DFT results

## surface decomposition of SiClF2* to SiF2* + Cl* on the Si termination of NbSi2(10-12)
r²SCAN+rVV10//rev-vdW-DF2 results
remark: not checked against measurements
reaction energy (each species adsorbed separately): -0.33 eV

## Si44N62H26 model of a-SiN:H with 20% hydrogen content, reaction Si-H + H2O → Si-OH + H2 of one molecule with one Si-H bond, at one 1.49 Å bond picked for a low transition state, with the attacked Si bonded to 1 H and 3 N, and the leaving H to 1 Si
PBE0-D3(BJ) on r²SCAN+rVV10 geometries results
remark: the same calculation in r2SCAN+rVV10 missed its lab check on reaction energies; the glass is a bond-switching model
reaction energy (from the free gas and the empty glass, with the by-product removed to the gas, negative if favourable): -1.24 eV

## 2×1-reconstructed clean Si(001), reaction Ge2H6(g) → GeH3* + GeH3* (dissociative adsorption; the two halves go to facing atoms of two dimer rows) at whichever two nearby dimer atoms give the lowest path (bare Si and bare Si), 2.36 nm² cell
rev-vdW-DF2//r²SCAN+rVV10 results
remark: not checked against measurements; a state with two lone dangling bonds may have a lower, spin-polarized form
reaction energy (from the separated reactants to the product): -1.83 eV

## CH3CH* → CH3* + CH* on the Si-terminated ZrSi2(021) surface (c < a < b)
optB88-vdW//rev-vdW-DF2 results
remark: not checked against measurements
reaction energy (each species adsorbed separately): -0.79 eV

## hydroxylated (-111) surface of monoclinic ZrO2, with 4.5 bridging OH groups per nm², reaction C3H9Si* + H2O → C3H10OSi + H* at a full inhibitor layer of (dimethylamino)trimethylsilane (bound by SiMe3(NMe2) + H* → SiC3H9* + C2H7N; 3.0 per nm²), 1.33 nm² cell
r²SCAN+rVV10 results
remark: this method missed its lab check on layers' densities and losses
reaction energy (from the separated reactants to the adsorbed products): -0.31 eV
reaction energy (from the separated reactants to the separated products): 0.67 eV
desorption energy of the gaseous product: 0.98 eV

## amorphous Si3N4 with 4.3 NH2 and 4.3 NH per nm², reaction N-H* + SiH3Cl → N-SiH2Cl* + H2, 1.16 nm² cell
HSE06-D3(BJ)//r²SCAN+rVV10 results
remark: not checked against measurements; its edge-sharing tetrahedra may be unusually reactive; one patch of a glass that a learned potential made; other bonds change too; the slab has a lower form
reaction energy (from the separated reactants to the adsorbed products): -1.26 eV
reaction energy (from the separated reactants to the separated products): -1.14 eV
desorption energy of the gaseous product: 0.12 eV

## H2O* dissociation into OH* and H* on Al-terminated RuAl(100) with 20.5 preadsorbed O atoms per nm², 1.07 nm² cell
r²SCAN+rVV10//rev-vdW-DF2 results
remark: not checked against measurements; the surface itself rearranges; an adsorbed state may be short-lived; the layer rearranges into a higher form than its reference, and a lower one may exist; the layer has a lower arrangement that the search missed; may include a further rebuilding of the surface
reaction energy (each species adsorbed separately): -2.34 eV

## the reaction MeCpH* → (MeCp)* + H* on Rh(111), MeCpH: 1-methylcyclopentadiene
r²SCAN+rVV10//rev-vdW-DF2 results
remark: not checked against measurements; the slab's lower magnetic state isn't used
reaction energy (each species adsorbed separately): -0.66 eV